Computed values

PBEsol predicts that the V_Ta^× defect (next to 2 As and 4 P) in Nb4Ta2As3P3 (Imm2) (48-atom cell) has a density of states within about 0.4 eV of the Fermi level of 0.394 states/eV per atom.

r2SCAN predicts that ZnNiRhTa (I-4m2) has a lattice constant a of 3.884 Å and a lattice constant c of 7.250 Å.

rev-vdW-DF2 predicts that the (001) surface of PbSeO4 (P21/c) (7.0 Å film) (remark: doubtful: it includes the strain energy of another functional's geometry) has a surface energy of 0.38 J/m2.

PBEsol gives a sheet of Zr2TiPdTe8 a work function of 4.67 eV.

r2SCAN gives PtZr3N (Cmcm) a lattice constant a of 3.362 Å, a lattice constant b of 11.42 Å and a lattice constant c of 8.919 Å.

mBEEF gives the Ni_Cu defect in CuCaAs (P31m) (1 in 9) a net spin moment of the cell of 1 μB and a largest spin moment on one atom of 0.780 μB.

r²SCAN+D4 predicts that GaAl2Cd3As3Se3 (Cm) (remark: doubtful: it includes the strain energy of another functional's geometry) has an energy of mixing from CdAlAsSe and CdGaAsSe in the R3m structure of 1.042 meV/atom.

PET-OMat-S (machine-learned potential) predicts that the Sn_Ag^× defect in Sn4AgSb5 (I4/mmm) (50-atom cell, from the pure elements) has a formation energy of -0.44 eV.

LDA predicts that a neutral Bi vacancy in Ba5Sn2Bi (I4/mcm) (32-atom cell, from the pure elements) (remark: doubtful: it includes the strain energy of another functional's geometry) has a formation energy of 4.15 eV.

r2SCAN predicts that ZrCoZn4 (Pmma) has a formation energy of -0.19 eV/atom.

SevenNet-l3i5+D3(BJ) (machine-learned potential) gives the V_Se^× defect (site 2 of 5) in GaIn7Se5S3 (P3m1) (48-atom cell, from the pure elements) a formation energy of 1.90 eV.

PBEsol gives the Co_Ni defect in NiCdC2O6 (R-3) (1 in 7) (remark: doubtful) a calculated widest gap near the Fermi level of 0.657 eV.

r2SCAN predicts that TaYO4 (100) (I41md) (10.4 Å film) has a surface energy of 0.92 J/m2.

PET-OMat-S (machine-learned potential) gives Co6Ta3AsP5 (C2/m) (close pair) an interaction energy of the pair (negative for attraction) of -0.032 eV.

r²SCAN+rVV10 predicts that Cd3Mg2Se3Te2 (R3m) has a hole mass (harmonic mean over directions) of 0.345 m_e.

PBEsol predicts that a 2D form of SnTeS4 has an ionization potential of 5.93 eV.